formula  system  functional  remark  result
otherwise clean Si<sub>0.5</sub>Ge<sub>0.5</sub>(001)-(2×1) coherently strained to Si (−2.0% strain)  reaction H* + H* → H2(g) (recombinative desorption) at neighbouring atoms of two dimers in one row (Ge-H and Ge-H), 2.36 nm² cell  r2SCAN+rVV10  one random arrangement of the alloy  H-H distance at the transition state (a bond that the reaction forms) 1.04 Å; Ge-H distance at the transition state (a bond that the reaction breaks, shorter of two) 1.81 Å; Ge-H distance at the transition state (a bond that the reaction breaks, longer of two) 1.83 Å; lower bound on the transition state's imaginary frequency 917 cm-1
a-SiO<sub>2</sub> with an OH site density of 4.1 sites/nm²  reaction O-H* + GeH4 → O-GeH3* + H2, 1.45 nm² cell  r2SCAN+rVV10  one patch of a glass that a learned potential made; the slab has a lower form  H-H distance at the transition state (a bond that the reaction forms) 0.78 Å; Ge-O distance at the transition state (a bond that the reaction forms) 2.75 Å; O-H distance at the transition state (a bond that the reaction breaks) 1.84 Å; Ge-H distance at the transition state (a bond that the reaction breaks) 2.18 Å; lower bound on the transition state's imaginary frequency 165 cm-1; zero-point correction to the transition-state energy (relative to the separated reactants) 0.00 eV